r²SCAN gives HfPb2 (Cmcm) a ρ_calc of 13.11 g/cm³, a ⟨dNN⟩ of 3.098 Å, a cell length a of 4.304 Å, a b of 15.81 Å, a unit cell dimension c of 4.416 Å and a mean first-shell distance at the Pb site of 3.156 Å. HSE gives SrMg2Sb2 (I4/mmm) a ρ_calc of 4.309 g/cm³, a ⟨dNN⟩ of 3.028 Å, a cell length a of 4.481 Å and a mean Sb-site bond distance (CN = 4) of 2.868 Å. Experiment gives SrMg2Sb2 (Al2CaSi2 type, P-3m1) a density of 4.2 g/cm³ (X-ray density).